DFT results

Calculations on cubic LiCuTe (F-43m, #216) with r2SCAN+rVV10 yield a ρ_calc of 5.57 g/cm3, an energy relative to competing phases of 84 meV atom⁻¹ and a cohesive energy Ec of 3.29 eV/atom. With r2SCAN+rVV10, we obtain for cubic Li3VSe4 (P-43m, #215) a ρ_calc of 2.86 g/cm3, an energy relative to competing phases of 59 meV atom⁻¹ and a cohesive energy Ec of 3.64 eV/atom. Calculations on triclinic K15NaZn8Ge8O31(O2) (P1, #1) with r2SCAN meta-GGA yield an E_form of -1.84 eV/atom. With r2SCAN meta-GGA, we obtain for monoclinic PtSnOsTe2S (P21, #4) a net magnetic moment μ of 0.00 μ_B/atom. With the study of a defect (r2SCAN, against HSE06's band edges, with one trapped carrier's self-interaction removed), we obtain for the P_S defect in hexagonal Be4SeS3 (P63mc, #186) an E_form (mid-gap Fermi level, growth conditions favoring the defect) of 0.40 eV. Calculations on the (110) face of tetragonal Be2BPN4 (I-4, #82) with DFT (PBEsol) (remark: may be polar) yield a γ_surf of 2.88 J/m². Calculations on orthorhombic PaCo (Cmcm, #63) with r2SCAN+rVV10 yield an atomic volume of 18.0 Å³/atom. With HSE06 hybrid DFT, we obtain for monoclinic NaGdI4 (P2/c, #13) a calculated Eg^dir of 4.09 eV. With r2SCAN meta-GGA, we obtain for the (100) surface of Nb2PSe2 (P21/m) a work function φ of 5.06 eV. With RPBE, we obtain for the (10-1) face of monoclinic La12CoNi9Ir2Al12 (Pm, #6) (remark: on the La3CoNi2 side of (10−1), next to Co) an activation barrier Ea for dissociating gaseous CH4 on the surface, calculated with the RPBE functional of 0.72 eV and a RPBE transition-state energy for CH4 dissociation of 0.72 eV. Calculations on LiBi3O8 (Cmmm) with r2SCAN+rVV10 yield a ρ_calc of 8.16 g/cm3, an energy relative to competing phases of 92 meV atom⁻¹, a cohesive energy Ec of 3.76 eV/atom and a density of states at the Fermi level of 0.01 per eV per atom. With r2SCAN meta-GGA, we obtain for hexagonal Al2NbN4H2 (P63/mmc, #194) a G of 52 GPa and a Young's modulus E of 127 GPa.